formula	symmetry	case	functional	remark	result
tetragonal NbW2	I4/mmm	-	r²SCAN	-	density of states within about 0.2 eV of the Fermi level 0.376 states/eV per atom; mean Fermi velocity 8.421 10⁵ m/s; Drude plasma energy (mean over directions) 6.918 eV; Drude plasma energy (in the basal plane) 7.133 eV; Drude plasma energy (along c) 6.466 eV; resistivity times mean free path, ρλ (mean over directions) 9.730 10⁻¹⁶ Ω m²
tetragonal LuCu2Si2	I4/mmm	-	PBE	-	density of states within about 0.2 eV of the Fermi level 0.207 states/eV per atom
rhombohedral ZrVC	R3m	-	revPBE	-	density of states within about 0.2 eV of the Fermi level 0.825 states/eV per atom; mean Fermi velocity 3.071 10⁵ m/s
beta1-NiZn	-	-	r²SCAN	-	density of states within about 0.2 eV of the Fermi level 0.283 states/eV per atom; mean Fermi velocity 7.712 10⁵ m/s; Drude plasma energy (mean over directions) 6.441 eV; Drude plasma energy (in the basal plane) 5.483 eV; Drude plasma energy (along c) 8.021 eV; resistivity times mean free path, ρλ (mean over directions) 9.920 10⁻¹⁶ Ω m²
body-centered cubic Ag	-	-	r²SCAN	doubtful	density of states within about 0.2 eV of the Fermi level 0.271 states/eV per atom
trigonal NbVC2	P3m1	in the unit cell of NbSiC2	PBEsol	-	density of states within about 0.2 eV of the Fermi level 0.801 states/eV per atom; mean Fermi velocity 3.302 10⁵ m/s; Drude plasma energy (mean over directions) 4.926 eV; Drude plasma energy (in the basal plane) 3.929 eV; Drude plasma energy (along c) 6.475 eV; resistivity times mean free path, ρλ (mean over directions) 7.867 10⁻¹⁶ Ω m²
NbNi3	I4/mmm	on the lattice of NbGa3	LDA	-	density of states within about 0.2 eV of the Fermi level 0.622 states/eV per atom; mean Fermi velocity 3.204 10⁵ m/s; largest spin moment on one atom 0.000 μB
hcp Zn	P63/mmc	-	PBEsol	-	density of states within about 0.2 eV of the Fermi level 0.181 states/eV per atom; mean Fermi velocity 14.63 10⁵ m/s